Calculated properties

formula	space group	case	method	remark	result	experiment
ordered Ba3As0.5P1.5	R3	at 300 K	r²SCAN+rVV10	-	lattice thermal conductivity 1.1 W/(m K); isotopically pure lattice thermal conductivity 1.1 W/(m K); lattice thermal conductivity in 100 nm grains 0.82 W/(m K); lattice thermal diffusivity 1.2 mm²/s; isochoric heat capacity 0.97 MJ/(m³ K); heat capacity weighted anharmonic linewidth percent of frequency 3.0	-
tetragonal barium titanate	P4mm	-	DFT-r2SCAN	-	refractive indices for light polarised (across c) 2.386; refractive indices for light polarised (along c) 2.233	refractive index = 2.42 (at 600 nm, in the basal plane), refractive index = 2.42 (at 514 nm, along c)
Fe(C4H4N8)(SCN)2·2H2O	P-1	CB electrons	r²SCAN with spin–orbit coupling	The undoped crystal's own electrons and holes change the coefficient by 10 μV/K or more up to 10¹⁹ per cm³ at 600 K and up to 10²⁰ at 900 K, and the second set's often at heavier doping and lower temperature too. Those values hang on the gap, and on giving electrons and holes the same relaxation time. r2SCAN usually makes a gap too narrow. HSE06 gives these bands a gap of 1.83 eV; The electrons are so heavy that they may hop rather than move in bands, which the calculation assumes	Seebeck coefficient at 600 K (doping 1e+18 per cm³) -123 μV/K; Seebeck coefficient at 600 K (doping 1e+19 per cm³) -469 μV/K; Seebeck coefficient at 600 K (doping 1e+20 per cm³) -341 μV/K; Seebeck coefficient at 600 K (doping 1e+21 per cm³) -135 μV/K	-
Ag2GeTeS2	Imm2	-	r²SCAN+rVV10 and r²SCAN	-	elastic constant (C11) 78.2 GPa; elastic constant (C12) 40.2 GPa; elastic constant (C13) 50.4 GPa; elastic constant (C22) 80.6 GPa; elastic constant (C23) 50.5 GPa; elastic constant (C33) 69.9 GPa	-
Rb2TiTeO6	R3	-	DFT-r2SCAN	-	highest phonon frequency 697 cm-1; highest longitudinal phonon frequency at gamma 697 cm-1; mean phonon frequency 338 cm-1; Debye temperature of the mean phonon frequency 648 K; widest phonon gap 36 cm-1; zero point energy 62.9 meV/atom	-
ordered Ga0.2Al0.8Sb	Imm2	-	r²SCAN+rVV10	without LO-TO splitting	highest zone-center phonon frequency 327 cm⁻¹	-
TaO(PO4)	Pnma	O 1s core level	DFT-HSE06	-	binding energy from the valence band top 527.74 eV	-
U2RuC2	I4/mmm	-	DFT-r2SCAN	-	nearest neighbours (Ru–C) 2.17 Å; nearest neighbours (U–C) 2.33 Å	-
lithium metasilicate	Cmc21	-	DFT-r2SCAN	-	rms displacement along one axis at 298 K (Li) 0.106 Å; rms displacement along one axis at 298 K (Si) 0.066 Å; rms displacement along one axis at 298 K (O) 0.084 Å	-
In2SiO5	Pnnm	at 600 K	DFT-r2SCAN	-	lattice thermal conductivity 3.1 W/(m K); isotopically pure lattice thermal conductivity 3.1 W/(m K); lattice thermal conductivity in 100 nm grains 2.3 W/(m K); lattice thermal diffusivity 1.2 mm²/s; isochoric heat capacity 2.60 MJ/(m³ K); heat capacity weighted anharmonic linewidth percent of frequency 3.7	-
NaPdZr2F11	C2/m	-	DFT-r2SCAN	has imaginary modes; without LO-TO splitting	highest zone-center phonon frequency 620 cm⁻¹	-
GaAlTe2	P-6m2	holes	HSE06 with spin–orbit coupling	-	Seebeck coefficient at 300 K (doping 1e+18 per cm³) 378 μV/K; Seebeck coefficient at 300 K (doping 1e+19 per cm³) 192 μV/K; Seebeck coefficient at 300 K (doping 1e+20 per cm³) 62 μV/K	-
La3AlO6	Cmc21	-	DFT-r2SCAN	-	electron Frohlich coupling 3.94; electron polaron binding 254 meV; electron polaron mass 4.5 m_e; mean longitudinal polar phonon 61 meV	-
SmBi2O4Cl	P4/mmm	-	DFT-HSE06	-	electronic permittivity 4.89; refractive index 2.21; birefringence 0.154; reflectance below the gap 0.142; electronic polarisability 18.5 Å³ per formula unit	-
MgCoCr4O8	I-4m2	at 600 K	r²SCAN+U	-	lattice thermal conductivity 20 W/(m K); isotopically pure lattice thermal conductivity 20 W/(m K); lattice thermal conductivity in 100 nm grains 10 W/(m K); lattice thermal diffusivity 5.4 mm²/s; isochoric heat capacity 3.64 MJ/(m³ K); heat capacity weighted anharmonic linewidth percent of frequency 1.1	-
cobaltite (cobalt sulfarsenide)	-	at 600 K	DFT-r2SCAN	-	cubic forces at classical thermal displacements percent of harmonic 15; four phonon percent of heat carrying phonons scattering 6; tunnelling percent of conductivity 1	-